YScMn₂Ge₂C (Cm) by r2SCAN -> avg. Bader charge (Y) 1.72 e, avg. Bader charge (Sc) 1.65 e, avg. Bader charge (Mn) 0.44 e, avg. Bader charge (Ge) -1.21 e, avg. Bader charge (C) -1.83 e
C12H14CaN4O8 (C2/c) by r2SCAN+rVV10 -> avg. Bader charge (Ca) 1.64 e, avg. Bader charge (C) 0.25 e, avg. Bader charge (O) -0.74 e, avg. Bader charge (N) -0.24 e, avg. Bader charge (H) 0.16 e
Ni₃ZnGa₂ (P4/mmm) by r2SCAN -> avg. Bader charge (Ni) -0.31 e, avg. Bader charge (Zn) 0.25 e, avg. Bader charge (Ga) 0.35 e
rock-salt protactinium nitride by r2SCAN -> avg. Bader charge (Pa) 1.82 e, avg. Bader charge (N) -1.82 e
RbPaF₆ (Cmme) by r2SCAN+rVV10 -> avg. Bader charge (Rb) 0.93 e, avg. Bader charge (Pa) 3.26 e, avg. Bader charge (F) -0.70 e
NaAcRuH6 (P3m1) by r2SCAN -> avg. Bader charge (Na) 0.84 e, avg. Bader charge (Ac) 2.03 e, avg. Bader charge (Ru) 0.17 e, avg. Bader charge (H) -0.51 e
Nb₂Ru₄Zn₃ (P3̄m1) by r2SCAN -> avg. Bader charge (Nb) 1.26 e, avg. Bader charge (Ru) -0.76 e, avg. Bader charge (Zn) 0.17 e
Ba₃PaO₆ (R3̄) by r2SCAN -> avg. Bader charge (Ba) 1.57 e, avg. Bader charge (Pa) 2.90 e, avg. Bader charge (O) -1.27 e